{"compound": "bare α-Al2O3(0001)", "system": "Si atom (in C4H12NSi; bonded to 2 H and N, and to O of the surface) of reacted SiH3(NEt2) (split into C4H12NSi (on Al and O) and H (on Al)), coverage 0.73 per nm²", "method": "r2SCAN ΔSCF on r2SCAN+rVV10 geometries", "remark": "its lab check passed, but had no case like this; other products may be lower", "core-level Si 2p3/2 binding energy (from the vacuum level of the adsorbate-free surface, calibrated to one measured line) [eV]": 106.96}
{"compound": "gas-phase ion-pair formation e⁻ + TeH(tBu) → TeH⁻ + tBu⁺ + e⁻", "method": "B2GP-PLYP-D3(BJ)//ωB97X-D3(BJ)", "remark": "not checked against measurements", "thermochemical threshold energy at 0 K [eV]": 6.76}
{"compound": "second transition state in the aqueous cleavage of the Ge-H bond of GeH(SiH3)F-H (a cluster model of SiGe) by F⁻", "system": "3 further explicit waters, etchant at 1 mol/L, associative path; at this point: Ge-F forms, Ge-H breaks and 2 H transfers", "method": "ωB97M-V/SMD//B3LYP-D4", "Ge-H Wiberg bond order (bond to the leaving group)": 0.36, "intrinsic atomic orbital charge on the central Ge [e]": 0.93, "intrinsic atomic orbital charge on the leaving H [e]": -0.28}
{"compound": "an O vacancy in amorphous In-Zn oxide (In:Zn = 1:2)", "system": "156-atom sample no. 6", "method": "HISS + transition-state theory with r2SCAN prefactors", "remark": "a learned potential made the glass; not checked against measurements; the highest saddle's energy is only estimated", "log10 of the defect's diffusivity in cm²/s (at 400 °C, Fermi level at the conduction band minimum, with trapping at charge 0)": -11.4}
{"compound": "hydroxylated α-quartz SiO2(0001) with 9.7 geminal silanols per nm²", "system": "etch step (*O)2Si(OH)2 + HF(g) → (*O)2SiF(OH) + H2O(g) (HF replacing OH, with a neighbouring group of the surface as the proton's relay), periodic surface cell, 1.44 nm² in area", "method": "RPBE//r2SCAN+rVV10", "remark": "not checked against measurements", "adsorption energy before reaction (negative if bound) [eV]": -0.29, "reaction energy (from the separated reactants to the separated products) [eV]": -0.20, "reaction energy (from the separated reactants to the adsorbed products, before desorption) [eV]": -0.15, "desorption energy of the gaseous product [eV]": -0.05}
{"compound": "AlN(0001) slab in which three of every four top aluminum atoms carry NH2 and the fourth carries NH3", "system": "Hf(NO3)4 adsorbed, 1.00 nm² of surface per supercell", "method": "rev-vdW-DF2//r2SCAN+rVV10", "remark": "not checked against measurements; the adsorbed molecule has a nearly broken bond; the polar slab has an unscreened field", "molecular adsorption energy (negative if bound) [eV]": -0.56}
{"compound": "aqueous cleavage of the Si-P bond of SiH2(OH)-PH2 (a cluster model of phosphorus-doped silicon) by HF", "system": "extra explicit waters: 3, etchant: 1 M, mechanism: associative", "method": "ωB97M-V/SMD//B3LYP-D4", "remark": "this method missed its lab check; in ωB97M-V/SMD it lies below a neighboring minimum, so is no barrier from that side", "Gibbs energy of the second transition state relative to the separated reactants (Si-P breaks and H transfer, 25 °C) [kJ/mol]": 53.4}
{"compound": "gas-phase reaction HfCl3(SH) → HfCl3 + SH", "method": "PBE0-D3(BJ)", "remark": "not checked against measurements", "bond dissociation enthalpy at 298 K [kJ/mol]": 385.0, "reaction entropy at 298 K and 1 bar [J/(mol K)]": 137}
{"compound": "an O vacancy with added 2 H near the interface of amorphous HfO2 on amorphous InGaZn4O7", "system": "1.8 Å into the amorphous InGaZn4O7 from interface 1", "method": "HISS", "remark": "one site in one model; not checked against measurements", "binding energy (positive if bound) relative to 2 free H atoms (charge 0 before and after) [eV]": 4.76}
{"compound": "N on O's site in amorphous In-Zn oxide (In:Zn = 1:1)", "method": "HSE06", "remark": "a learned potential made the glass; not checked against measurements, and a related check on crystals missed", "standard deviation over sites of the transition level (+1/-1) [eV]": 0.24, "standard deviation over sites of the transition level above valence band (+1/-1) [eV]": 0.29}
{"compound": "fluorinated m-HfO2(-111) at a coverage of 18.3 F atoms nm⁻²", "system": "surface Hf atom (bonded to 4 F and 4 O; 2.2 Å below the adsorbate-free surface's top heavy atom) beside intact adsorbed RuO4, adsorbate coverage of 0.76 per nm²", "method": "HSE06 ΔSCF on r2SCAN+rVV10 geometries", "remark": "its lab check passed, but had no case like this; the surface is metastable, as it has a lower form; its calibration, in a metal, may not carry over; a bond of the surface opens; less sure for a transition metal in a compound", "core-level Hf 4f7/2 binding energy (from the vacuum level of the adsorbate-free surface, calibrated to one measured line) [eV]": 24.96}
{"compound": "Sb-doped Si (Fd-3m, 3.9×10²⁰ cm⁻³, 0.781 at.% substitutional Sb)", "system": "non-SOC calculation, ordered array of neutral impurities, host at its undoped r2SCAN lattice constants", "method": "LAK on r2SCAN geometries", "remark": "the same calculation in HSE06 missed its lab check", "theoretical change in the band gap (undoped host with as many electrons in jellium) [eV]": -0.002, "optical effective mass (undoped host with as many electrons in jellium) [m_e]": 0.341, "unscreened plasma energy (undoped host with as many electrons in jellium) [eV]": 1.25}
{"compound": "pristine W(110)", "system": "reaction pyrrole → NC4H4* + H* (by N-H scission), 1.13 nm² of surface per supercell", "method": "RPBE//r2SCAN+rVV10", "remark": "r2SCAN+rVV10 missed its lab check on barriers", "activation barrier (from the adsorbed state) [eV]": 1.03, "transition-state energy (relative to the separated reactants) [eV]": 0.02}
{"compound": "Pca21-phase ZrO2 doped with 3.12% Ga and 3.12% Sc (cation-site basis) and containing 1.56% compensating O vacancies (O-site basis)", "system": "fully relaxed (zero stress), one Zr30GaScO63 SQS realization, single ferroelectric domain, Voigt axes 1 ∥ long lattice vector and 3 ∥ P counted from fluorite", "method": "PBEsol", "remark": "not checked against measurements", "piezoelectric constant e33 [C/m²]": -1.30, "piezoelectric constant e31 [C/m²]": -1.29, "piezoelectric constant e32 [C/m²]": -1.65, "piezoelectric constant e15 [C/m²]": -0.21, "piezoelectric constant e24 [C/m²]": 0.79}
{"compound": "a-Si3N4 with an areal density of 4.3 per nm² for NH2 and 4.3 per nm² for NH", "system": "reaction N-H* + HfCp2Cl2 → N-Hf(C5H5)2Cl* + HCl (HfCp2Cl2 = dichlorobis(cyclopentadienyl)hafnium) at a full inhibitor layer of acetic acid (bound by AcOH + NH2* → C2H3O2* + NH3; 4.3 per nm²), 1.16 nm² of surface per supercell", "method": "HSE06-D3(BJ)//r2SCAN+rVV10", "remark": "not checked against measurements; its edge-sharing tetrahedra may be unusually reactive; one patch of a glass that a learned potential made; the slab has a lower form", "reaction energy (from the separated reactants to the separated products) [eV]": 2.10}
{"compound": "the reaction SiH4* + Cl* → SiH3* + HCl* on Si-terminated PtSi(011) (axes b < a < c)", "method": "harmonic transition-state theory on optB88-vdW//rev-vdW-DF2", "remark": "the same calculation in rev-vdW-DF2 missed its lab check on barriers; a lower path, on which other bonds change too, may exist", "log10 of the forward rate constant in s⁻¹ (200 °C, per site at unit coverages)": -3.8, "log10 of the forward rate constant in s⁻¹ (300 °C, per site at unit coverages)": -1.1, "log10 of the forward rate constant in s⁻¹ (400 °C, per site at unit coverages)": 0.8, "log10 of the backward rate constant in s⁻¹ (300 °C, per site at unit coverages)": 4.7}
{"compound": "near-interface Si_C defect in SiO2/4H-SiC(11-20)", "system": "0.3 Å into the 4H-SiC from interface 2, at a site bonded to 1 O + 3 Si", "method": "HSE06", "remark": "one site in one model; one charge is only metastable; includes a wider rearrangement of the stack; its depth differs with its charge; this method missed its lab check", "transition level above valence band of 4H-SiC (0/-1) [eV]": 3.97, "transition level below conduction band of 4H-SiC (0/-1) [eV]": -0.84, "transition level above valence band of amorphous SiO2 (0/-1) [eV]": 6.08, "transition level below conduction band of amorphous SiO2 (0/-1) [eV]": 1.39}
{"compound": "clean NiSi(010) (Pnma setting, b the shortest axis)", "system": "F atom (bonded to W; F-W 1.87 Å) of intact adsorbed WF6, adsorbate coverage of 0.89 per nm²", "method": "r2SCAN on r2SCAN+rVV10 geometries", "remark": "the thin slab distorts; the surface is metastable, as it has a lower form; partly dissociated, with a bond stretched by over 18%; at best metastable, as a reacted form is lower", "Bader charge of F (ground state) [e]": -0.59, "Bader charge of F (with the core hole, counting its charge) [e]": 0.03, "adsorbate's gain of Bader electrons with the core hole (which overstates the charge transfer)": 0.85}
{"compound": "W_2 on NH-terminated TiN(111), NH filling every site of the next N layer", "system": "most stable structure located, not reacted with the substrate", "method": "PBEsol", "remark": "the same calculation in r2SCAN+rVV10 missed its lab check; rests on an intact structure that is metastable against reacting with the surface; an idealized termination", "binding energy per atom against isolated adatoms (positive if bound) [eV]": 0.33, "energy to detach one atom as an isolated adatom [eV]": 0.67, "energy per atom relative to the bulk metal [eV]": 3.33, "binding energy per atom against free atoms (positive if bound) [eV]": 5.82}
{"compound": "reaction Co(EtCp)* + H* → Co* + EtCpH* on Si-terminated CoSi2(111)", "system": "EtCpH: 1-ethylcyclopentadiene", "method": "r2SCAN+rVV10//rev-vdW-DF2", "remark": "this method puts whole depositions too far uphill", "reaction energy (each species adsorbed separately) [eV]": 0.97}
{"compound": "amorphous InGaZnO4", "system": "O atom (bonded to 3 In; 2.90 Å from the defect) at interstitial H (charge +1; as a hydroxyl; nearest metals In at 2.4 Å, In at 2.6 Å, Ga at 2.9 Å, In at 3.0 Å and Ga at 3.1 Å)", "method": "r²SCAN", "remark": "such values missed their lab check; a learned potential made the glass", "quadrupole coupling C_Q of ¹⁷O [MHz]": 5.08, "field-gradient asymmetry η": 0.71}
{"compound": "diamond cubic Si", "space_group": "Fd-3m", "system": "Bi on Si's site next to interstitial C, charge +1, Cs symmetry, local vibrational mode: the highest of 3", "method": "r²SCAN", "share of the mode's kinetic energy (on the defect's C)": 0.81, "share of the mode's kinetic energy (on a Si 1.76 Å from the defect's C)": 0.11, "share of the mode's kinetic energy (on a Si 1.81 Å from the defect's C)": 0.07, "angle of the motion from a ⟨110⟩ direction (for the defect's C) [degrees]": 2}
{"compound": "copper (Cu)", "space_group": "Fm-3m, #225", "system": "F_Cu–F_Cu defect pair, supercell size: 108 sites", "method": "RPBE on rescaled r2SCAN geometries", "remark": "not checked against measurements; the two sharing one site, which wasn't tried, may be lower; only an order of magnitude, with no vibrational entropy", "log10 of the equilibrium pairing constant (the pairs' concentration over the product of the lone atoms', all per host atom, in dilute solution at 100 °C)": 5.0, "log10 of the equilibrium pairing constant (the pairs' concentration over the product of the lone atoms', all per host atom, in dilute solution at 400 °C)": 2.2}
{"compound": "lone silver adatom on suspended monolayer 1H-MoSe2 with one oxygen dopant replacing an Se atom of the upper face", "method": "rev-vdW-DF2 on r2SCAN+rVV10 geometries", "remark": "the same calculation in r2SCAN+rVV10 missed its lab check", "binding energy (at its deepest site, against the free atom, positive if bound) [eV]": 0.74, "energy relative to the free atom (at the transition state for passing through) [eV]": 3.26, "energy relative to an adatom on the pristine sheet (at its deepest site) [eV]": -0.04, "energy relative to an adatom on the pristine sheet (at the transition state for passing through) [eV]": 3.96}
{"compound": "gaseous TeOF2", "system": "name: difluorooxotellurium", "method": "ωB97M-V//ωB97X-D3(BJ)", "change in the cation's energy on relaxing from the neutral's geometry [eV]": -0.46, "change in the anion's energy on relaxing from the neutral's geometry [eV]": -1.47}
{"compound": "clean Si(001)-(2×1) with one Sb atom in the nearest equivalent top-layer site not bonded to the reaction site", "system": "reaction SiH4(g) → SiH3* + H* (dissociative adsorption) at the two atoms of one dimer (bare Si and bare Si), slab model with a 2.36 nm² lateral cell", "method": "transition-state theory on r2SCAN+rVV10", "remark": "this method missed its lab check on barriers", "log10 of the rate constant of crossing the barrier in s⁻¹ (from the adsorbed state, 800 °C)": 11.0, "log10 of the rate constant of crossing the barrier in s⁻¹ (from the adsorbed state, 1000 °C)": 11.1}
{"compound": "Si36O75H6 model of amorphous SiO2 with a 1:6 OH-to-Si ratio", "system": "reaction Si-OH + NH3 → Si-NH2 + H2O of one molecule with one Si-OH bond, local geometry of one 1.61 Å bond selected for an energetically low transition state: target Si linked to 4 O, outgoing O to 1 H and 1 Si at 125° relative to the reacting bond", "method": "transition-state theory on r2SCAN+rVV10", "remark": "not checked against measurements; the glass is a bond-switching model; other bonds change too; may be several orders of magnitude too high; rough, as the saddle's unstable mode wasn't resolved; no tunnelling or back reaction", "log10 of the rate per bond in s⁻¹ (in equilibrium with the gas at 1 bar, 25 °C)": -12.8}
{"compound": "gas-phase dissociative electron attachment e⁻ + WCl5(NHMe) → WCl4(NHMe) + Cl⁻", "method": "PBE0-D3(BJ)//ωB97X-D3(BJ)", "remark": "not checked against measurements", "thermochemical threshold energy at 0 K [eV]": -1.46}
{"compound": "gas-phase ion-pair formation e⁻ + NiCpF → NiCp⁺ + F⁻ + e⁻", "method": "r2SCAN-D4//ωB97X-D3(BJ)", "remark": "not checked against measurements", "thermochemical threshold energy at 0 K [eV]": 8.85}
{"compound": "gas-phase EI fragmentation BCl3 + e⁻ → [BCl2]⁺ + Cl + 2e⁻", "method": "ωB97M-V//ωB97X-D3(BJ)", "remark": "not checked against measurements", "thermochemical threshold energy at 0 K [eV]": 12.37}
{"compound": "short-circuited Pt(111)/wurtzite Al0.67Sc0.33N(0001)/Pt(111) capacitor", "system": "8 cation planes thick, ordered alloy with zigzag chains of the rarer cation, fcc Pt strained to fit the film, abrupt single-domain model, with Si in place of all the outermost cations at its top interface, polarized away from the top interface", "method": "RPBE on r2SCAN+rVV10 geometries", "remark": "not checked against measurements", "out-of-plane electric field in the film (negative if it opposes the polarization) [MV/cm]": 1.9}
{"compound": "pristine wurtzite ZnO(10-10)", "system": "reaction Zn* + 2 HCl(g) + THF(g) → Zn vacancy holding 2 H + ZnCl2(THF)(g) at a top Zn atom (originally bonded to 3 O), periodic surface cell, 1.34 nm² in area", "method": "HSE06-D3(BJ)//r2SCAN+rVV10", "remark": "not checked against measurements", "overall reaction energy per atom removed [eV]": -1.96}